1. monoclinic Mg<sub>2</sub>PdAu<sub>3</sub>Zn<sub>10</sub> (Cm): PBEsol (remark: doubtful) ΔH<sub>mix</sub> relative to MgPd<sub>2</sub>Zn<sub>5</sub> (Immm) and MgAu<sub>2</sub>Zn<sub>5</sub> (Immm) 3.407 meV/atom